Computed values

Within r2SCAN+rVV10, tetragonal GaAlSb2 (I-42d, no. 122) is found to have an elastic shear modulus of 33 GPa and an E of 84 GPa.
LiZnInAsP (Pmm2) was studied in r2SCAN, where its elastic shear modulus equals 40 GPa and its E equals 99 GPa.
tetragonal SrCuAl3 (I4mm, no. 107) was studied in r2SCAN, where its ρ equals 3.81 g/cm^3, its ΔE vs. competing phases equals 21 meV atom⁻¹, its cohesive energy (E_coh) equals 3.59 eV per atom and its density of states at the Fermi level equals 0.34 per eV per atom.
Within an optimally tuned hybrid (PBE-based), HgAl2Te4 (Pc) is found to have a tuned short-range Fock exchange fraction α of 31.6 % and a spread of the WF selected for tuning of 3.31 Å².
hexagonal HfTi5O6 (P-62m, no. 189) was studied in r2SCAN, where its elastic shear modulus equals 139 GPa and its E equals 347 GPa.
Within r2SCAN, SmNiP (P63/mmc) is found to have a ρ of 7.52 g/cm^3, a ΔE vs. competing phases of 7 meV atom⁻¹ and a density of states at the Fermi level of 0.56 per eV per atom.
Within r2SCAN, Cu2CoAlO4 (P-3m1) (temperature: 300) is found to have a lattice thermal conductivity along [001] at 300 K obtained by solving the BTE with r2SCAN force constants of 85.22 W m⁻¹ K⁻¹.
Within DD-r2SCANH with spin-orbit coupling, tetragonal BeSnP2 (P-4m2, no. 115) is found to have a calculated band-gap energy of 1.18 eV.
Within r2SCAN+U, triclinic CuNiMn2O6 (P1, no. 1) is found to have a ρ of 5.71 g/cm^3 and a ΔE vs. competing phases of 17 meV atom⁻¹.
tetragonal ZnAl2SnAs4 (I-4, no. 82) was studied in HSE06, where its calculated band-gap energy equals 1.50 eV.
monoclinic Cs2LiAsO3 (P21/m, no. 11) (temperature: 300) was studied in r2SCAN, where its lattice thermal conductivity along [001] at 300 K obtained by solving the BTE with r2SCAN force constants equals 0.76 W m⁻¹ K⁻¹.
the (001) tetragonal BeSi2CN2 surface (I-4m2, no. 119) was studied in r2SCAN+rVV10, where its VBM depth below vacuum equals 4.58 eV.